Calculated properties

formula & case & functional & remark & result \\
\hline
the aqueous cleavage of the Si-Cl bond of Si(SiH3)3-Cl (a cluster model of silicon after a halogen's etch) by F⁻ & 2 further explicit waters, etchant at 1 mol/L, associative path & PBE0-D3(BJ)/SMD//B3LYP-D4 & this method missed its lab check; the change with temperature is unreliable; rough, as its top isn't a saddle & per-bond log10 TST rate (rate in s⁻¹) for 1 M etchant at T = 80 °C 6.9 \\
Mn at the Σ11 (113)[1-10] symmetric tilt grain boundary in fcc Ir & substituting for Ir, 1.17 solute atoms per nm² & PBEsol + Landauer transport & the same calculation in r2SCAN missed its lab check on pure metals' clean boundaries; what a magnetic solute adds depends strongly on the functional; may not be converged & change in specific resistance relative to the clean grain boundary 0.038 fΩ m²; Sharvin-corrected specific resistance 0.317 fΩ m²; ⟨R⟩, average electron reflection probability 39.4 %; Landauer–Büttiker conductance per unit area 1.244 ×10¹⁵ S/m² \\
InGaZnO4 in the amorphous state & O atom (neighbours Ga at 1.92 Å (which has 5 O), Zn at 1.98 Å (5 O), Zn at 2.02 Å (4 O), In at 2.24 Å (6 O)), defect-free, quenched sample 7, rearranged to a lower-energy structure, broadened by 1 eV, energy axis aligned to the experimental ZnO peak & r2SCAN with half a core hole & such values missed their lab check; a learned potential made the glass & E_onset (O K-edge, σ = 0.25 Mb) 531.92 eV; absorption-weighted mean photon energy ⟨E⟩ at the O K edge from 528 to 548 eV 539.04 eV; O K-edge NEXAFS peak position (1st of 3) 534.9 eV; absorption peak position E_peak at the O K edge (peak 2 of 3) 538.2 eV; O K-edge absorption peak energy (3rd of 3 peaks) 541.8 eV \\
hydroxylated (-111) surface of monoclinic ZrO2, with 4.5 bridging OH groups per nm² & reaction BuPO3H2 → O2P(OH)Bu* + H* (by O-H scission; BuPO3H2 = butylphosphonic acid), 1.33 nm² of surface per supercell & r2SCAN+rVV10 & - & H–O separation at the saddle point for the bond that forms 1.22 Å; O–Zr separation at the saddle point for the bond that forms 2.12 Å; dTS(O–H) of the bond cleaved in the reaction 1.19 Å; lower bound on ν_imag of the transition state 229 cm^-1 \\
amorphous In-Ga-Zn oxide (In:Ga:Zn = 1:3:6) & Zn atom (bonded to 4 O at 1.96 to 2.05 Å), defect-free, quenched sample 1 & DFT (r2SCAN) & such values missed their lab check; a learned potential made the glass & ⁶⁷Zn quadrupole coupling constant (C_Q) -18.4 MHz; electric field gradient asymmetry parameter 0.38 \\
amorphous Ga-Zn oxide (Ga:Zn = 5:1) & Zn atom (bonded to 4 O; 2.94 Å from the defect) at interstitial H (charge -1; as H on metal; nearest metals Ga at 1.7 Å, Ga at 2.0 Å, Ga at 2.5 Å, Zn at 2.9 Å and Ga at 3.1 Å) & DFT (r2SCAN) & not checked against measurements; a learned potential made the glass; usually not the lowest form at this charge; without the cell's charged background, about 0.2 eV higher per unit of positive charge; with the core hole its sign may differ & initial-state ΔBE(Zn 1s) vs. the Zn mean in the defect-free film 0.24 eV; initial-state Zn 1s core-level binding energy shift relative to the same atom in the defect-free structure -0.15 eV \\
CH2CHC(O)CCHC on Mo(110) & - & r2SCAN+rVV10//rev-vdW-DF2 & the same calculation in rev-vdW-DF2 missed its lab check & formation energy relative to CH4(g), H2O(g) and H2(g) 5.07 eV \\
In-Ga-Zn oxide (amorphous, 5:1:6 metal atomic ratio) & Zn atom (bonded to 4 O; 3.87 Å from the defect) at an O vacancy (charge 0; the missing O was bonded to 3 In and 1 Zn; nearest metals In at 1.5 Å, Zn at 1.8 Å, In at 2.3 Å, In at 2.9 Å and Zn at 3.3 Å) & LAK on r2SCAN geometries & such values missed their lab check; a learned potential made the glass & ⁶⁷Zn quadrupole coupling constant (C_Q) -13.0 MHz \\
a-HfO2 with a surface OH coverage of 6.7 per nm² & reaction O-H* + HfCp2Cl2 → O-Hf(C5H5)2Cl* + HCl (HfCp2Cl2 = dichlorobis(cyclopentadienyl)hafnium) at a full inhibitor layer of butanethiol (bound by BuSH + OH* → C4H9S* + H2O; 3.3 per nm²), less one molecule per cell,, at a gas pressure of 10 Pa, in a 1.19 nm² simulation cell & transition-state theory on HSE06-D3(BJ)//r2SCAN+rVV10 & not checked against measurements; from a constrained structure, not a true saddle; one patch of a glass that a learned potential made; with estimated vibrations & base-10 logarithm of the per-site net rate in s⁻¹ at 150 °C, assuming no competing reactions 4.1; base-10 logarithm of the per-site net rate in s⁻¹ at 250 °C, assuming no competing reactions 4.0; base-10 logarithm of the per-site net rate in s⁻¹ at 350 °C, assuming no competing reactions 3.8 \\
Ca-Sn co-doped wurtzite AlN with 4.17% Ca and 4.17% Sn on the cation sites & zero external stress, random alloy modelled by one Al44Ca2Sn2N48 SQS & r2SCAN+rVV10 & - & basal-plane static dielectric constant at fixed strain 8.12; εzz (static, z ∥ c) at constant strain 9.72 \\
bare (0001)-oriented ruthenium surface & N atom (bonded to N and C, and to 2 Ru of the surface) of intact adsorbed benzotriazole, θ = 0.99 nm⁻² & r2SCAN on r2SCAN+rVV10 geometries & - & Q_Bader of N (ground state) -0.71 e; Bader charge on N in the core-hole state, including the charge of the hole -0.85 e; ΔN_Bader of the adsorbate (core-hole state minus ground state, overestimates charge transfer) 0.91 \\
In-Ga-Zn oxide (amorphous, 1:2:1 metal atomic ratio) & Ga atom (neighbours O at 1.80, 1.90, 1.92, 2.02 and 2.20 Å; H at 2.19 Å; nearest metal In at 2.99 Å; 2.19 Å from the defect) at interstitial H (charge 0; as H on metal; nearest metals Zn at 1.8 Å, Ga at 2.2 Å, In at 3.2 Å, In at 3.3 Å and Ga at 3.3 Å) & HSE06 on r2SCAN geometries & a learned potential made the glass; the structure isn't a minimum in HSE06; this method's Ga and In couplings were 30 to 70% too small in two measured radicals; the isotropic part lacks core polarization; this form is never the stable one in HSE06 & isotropic hyperfine coupling a_iso of gallium-69 -108 MHz; smallest-magnitude principal component of the ⁶⁹Ga HFC tensor -99.0 MHz; intermediate-magnitude principal component of the gallium-69 hyperfine interaction -111 MHz; largest-magnitude principal component of the gallium-69 hyperfine interaction -114 MHz \\
surface decomposition of CHCC* to CCC* + H* on the Si termination of TaSi2(10-12) & - & rev-vdW-DF2 & not checked against measurements; the surface itself rearranges & reaction energy relative to isolated adsorbed species, without coadsorbate interactions 0.33 eV \\
bare TiN(100) & C atom (bonded to 2 H, C and Si) of intact adsorbed Si(nPr)Cl3, coverage 0.86 per nm² & r2SCAN ΔSCF on r2SCAN+rVV10 geometries & not checked against measurements; at best metastable, as a reacted form is lower; a bond of the surface opens & initial-state part of the C 1s shift (relative to C bonded to 2 H, C and Si in gaseous Si(nPr)Cl3, after adding the adsorbate-free surface's work function) -1.01 eV \\
aqueous In-As scission with H3PO4 as the etching species (InCl2(H2O)-AsH2 cluster for InAs) & 3 additional explicit H₂O, etchant at 1 mol L⁻¹, path starting with binding of the new group at the metal center & B3LYP-D4/C-PCM & this method missed its lab check; the metal has fewer neighbors than in many solids, so may react far more easily than its film; the metal may hold too few waters; ωB97M-V's barriers on metals are below measured ones & free energy rise between the two structures that determine the ωB97M-V barrier (25 °C) 47.3 kJ mol⁻¹ \\
reaction SiH3(OAc)(g) + e⁻ → SiH3⁺(g) + OAc⁻(g) + e⁻ & - & B2GP-PLYP-D3(BJ)//ωB97X-D3(BJ) & not checked against measurements & 0 K thermochemical limit for the reaction 9.69 eV \\